At the r2SCAN ΔSCF on r2SCAN+rVV10 geometries level, a C atom (bonded to O and 2 C) of intact adsorbed acetylacetone (enol) on bare monoclinic ZrO2(-111) (coverage 0.75 per nm²) (remark: its lab check passed, but had no case like this; at best metastable, as a reacted form is lower) shows a binding energy E_b of the carbon 1s level with respect to the vacuum level of the surface without adsorbates (calibrated to one measured line) of 291.10 eV.